compound & space group & system & theory & remark & result \\
\hline
CaMn2I6 & P-31m & Se substituting for I, 1 in 18 & vdW-DF-C09 & doubtful: it includes the strain energy of another functional's geometry & substitution energy E$_{sub}$ 1.40 eV \\
AgCu$_{3}$ & P4/mmm & neutral Cu-site vacancy (next to 4 Ag and 8 Cu), supercell of 32 atoms, under copper-rich conditions & GGA-PBEsol & - & defect formation enthalpy ΔH$_{f}$ 0.98 eV \\
Hf$_{5}$ZrVSb$_{2}$ & Amm2 & - & MACE-MPA-0 (machine-learned potential) & - & transverse sound velocity v$_{t}$ of the polycrystalline aggregate 2.037 km s⁻¹; Debye characteristic temperature from elastic data 244.8 K \\
K$_{2}$Li$_{3}$I$_{5}$ & C2/m & substitutional Mg impurity at the Li site (4-fold site), substituted fraction x = 1/9 & GGA-PBEsol & - & net spin magnetic moment per cell 1 Bohr magnetons; largest local spin magnetic moment μ$_{spin}$ 0.365 Bohr magnetons \\